Task: estimate the DFT-LDA result for TeMoO₆ [P4/mbm, tetragonal] (remark: doubtful).
Answer: directionally averaged hole effective mass (harmonic mean) 1.618 m0